DFT results

formula	symmetry	method	remark	PdN2–PdAs2 mixing energy (Pa-3 endmembers as reference) [meV per atom]
Pd4AsN7	R3, no. 146	DFT-HSE06	doubtful: it includes the strain energy of another functional's geometry	104.9